First-principles data

Within DFT (r2SCAN), Sr3Pd4Zn4 in #217 is found to have an electrons per atom (filled shells, Pd 4d) of 9.6, a band centre from the Fermi level (filled shells, Pd 4d) of -3.02 eV, an electrons per atom (filled shells, Zn 3d) of 10 and a band centre from the Fermi level (filled shells, Zn 3d) of -7.24 eV.